Computed values

| Compound | Space group | Case | Functional | E_surf [J m⁻²] |
|---|---|---|---|---|
| Sc8As4Se3 | C2/m, #12 | (20-1) slab | r²SCAN | 0.68 |
| SrSm2FeSe5 | I4/mcm, #140 | (112) slab | r²SCAN | 0.43 |